compound	symmetry	system	method	remark	result
AgPO3	P21/c	Ag migration by the interstitial mechanism, charge: 1, path: the easiest	r2SCAN on a learned potential's paths	-	migration barrier 0.28 eV
zinc-blende GaP	-	Ru hopping between interstitial positions, 2+ charge state	DFT-r2SCAN	At the highest saddle the closed shell isn't the lowest electronic state; If the spin changes on the way, to 2 unpaired electrons, the barrier in r2SCAN in the smaller cell could be as low as 1.57 eV	migration barrier (in all three dimensions) 1.69 eV
Mo3N2	R-3m	N vacancy diffusion, path: the easiest	r2SCAN on a learned potential's paths	-	migration barrier 2.42 eV
zinc-blende BAs	-	C hopping between interstitial positions, 2- charge state	DFT-HSE06	In earlier runs, with structures that HSE06 relaxed itself, its barrier was 1.44 eV, so r2SCAN's may not suit this or the later methods; this method missed its lab check	migration barrier (at least along [0 0 1]) 1.56 eV